{"formula": "Ba2BiSbO6", "sg": "R-3", "case": "on the lattice of Sr2BiSbO6", "xc": "HSE06", "average distance from each atom to its closest neighbor [Å]": 2.142, "mean bond length between the Ba site and its 6 nearest neighbours [Å]": 2.795}
{"formula": "β-cristobalite silica", "sg": "I-42d", "case": "+4.5% (100) biaxial strain, out-of-plane dimension fixed", "xc": "r2SCAN", "average distance from each atom to its closest neighbor [Å]": 1.615, "shortest Si–neighbor distance in the first coordination shell [Å]": 1.611, "maximum distance from Si to its first-shell neighbors [Å]": 1.623}
{"formula": "ordered CdS0.25Se0.5Te0.25", "sg": "I-42m", "case": "lattice parameters set to Hg4SSe2Te values", "xc": "r2SCAN", "average distance from each atom to its closest neighbor [Å]": 2.634, "mean bond length between the Cd site and its 4 nearest neighbours [Å]": 2.694}
{"formula": "C1 N2 Zr4", "sg": "I-4m2", "case": "lattice parameters set to Nb4CN2 values", "xc": "r2SCAN", "average distance from each atom to its closest neighbor [Å]": 2.156, "average distance from the Zr site to its first coordination shell [Å]": 2.193}
{"formula": "HfGeO4", "sg": "I41/amd", "case": "on the lattice of HfSiO4", "xc": "r2SCAN", "average distance from each atom to its closest neighbor [Å]": 1.763, "mean bond length between the Ge site and its 4 nearest neighbours [Å]": 1.702}
{"formula": "magnesium oxide", "sg": "P4_2/mnm", "case": "-1.5% strain along [110], no Poisson relaxation", "xc": "r2SCAN", "average distance from each atom to its closest neighbor [Å]": 1.939, "shortest Mg–neighbor distance in the first coordination shell [Å]": 1.935, "maximum distance from Mg to its first-shell neighbors [Å]": 1.984}
{"formula": "Ru5 Ti2 W1", "sg": "Fmm2", "case": "lattice parameters set to WMo2Ru5 values", "xc": "r2SCAN", "average distance from each atom to its closest neighbor [Å]": 2.581, "mean bond length between the Ti site and its 12 nearest neighbours [Å]": 2.741}
{"formula": "Al1 Cd1 F6", "sg": "R-3m", "case": "lattice parameters set to CdTlF6 values", "xc": "r2SCAN", "remark": "doubtful", "average distance from each atom to its closest neighbor [Å]": 1.865}
{"formula": "Al1 Zn3", "sg": "C2/m", "case": "+2% (010) biaxial strain, out-of-plane dimension fixed", "xc": "r2SCAN", "average distance from each atom to its closest neighbor [Å]": 2.686, "shortest Zn–neighbor distance in the first coordination shell [Å]": 2.681, "maximum distance from Zn to its first-shell neighbors [Å]": 2.917}
{"formula": "Al1 Ge1 P1", "sg": "R3m", "case": "lattice parameters set to AlSiP values", "xc": "r2SCAN", "average distance from each atom to its closest neighbor [Å]": 2.347, "mean bond length between the Ge site and its 4 nearest neighbours [Å]": 2.388}
{"formula": "Bi1 Ca2 O1 Sb1 Sr2", "sg": "I4mm", "case": "+2% strain along [001], no Poisson relaxation", "xc": "r2SCAN", "average distance from each atom to its closest neighbor [Å]": 2.809, "shortest Sb–neighbor distance in the first coordination shell [Å]": 3.318, "maximum distance from Sb to its first-shell neighbors [Å]": 3.468}
{"formula": "Cu1 In1 S1 Se1", "sg": "I2_12_12_1", "case": "-2.25% strain along [001], no Poisson relaxation", "xc": "r2SCAN", "average distance from each atom to its closest neighbor [Å]": 2.368, "shortest In–neighbor distance in the first coordination shell [Å]": 2.501, "maximum distance from In to its first-shell neighbors [Å]": 2.580}
{"formula": "Sb3 Se2", "sg": "R-3m", "case": "-3.6% (0001) biaxial strain, out-of-plane dimension fixed", "xc": "r2SCAN", "average distance from each atom to its closest neighbor [Å]": 2.833, "shortest Se–neighbor distance in the first coordination shell [Å]": 2.835, "maximum distance from Se to its first-shell neighbors [Å]": 3.291}
{"formula": "K2Tl3InCl6", "sg": "C2", "case": "on the lattice of K2Tl3InBr6", "xc": "r2SCAN", "average distance from each atom to its closest neighbor [Å]": 3.153, "mean bond length between the Cl site and its 6 nearest neighbours [Å]": 3.330}
{"formula": "Rb2Cd2SnTe4", "sg": "C2/m", "case": "on the lattice of Cs2Cd2SnTe4", "xc": "r2SCAN", "average distance from each atom to its closest neighbor [Å]": 3.104, "mean bond length between the Rb site and its 14 nearest neighbours [Å]": 4.220}
{"formula": "ordered GaAs0.4Sb0.6", "sg": "Imm2", "case": "lattice parameters set to Al5As2Sb3 values", "xc": "r2SCAN", "average distance from each atom to its closest neighbor [Å]": 2.540, "mean bond length between the Ga site and its 4 nearest neighbours [Å]": 2.590}